Simulation summary

crystal  theory  remark  spread (σ) between samples of the ε(+1/-1) level, each charge at its own most stable site [eV]
H interstitial in an amorphous In-Hf mixed oxide (In:Hf = 5:1 by moles of metal)  r2SCAN  a learned potential made the glass; not checked against measurements; the RPA puts such levels lower in energy; some of its traps are shallow in r2SCAN, and may ionise in a larger cell  0.25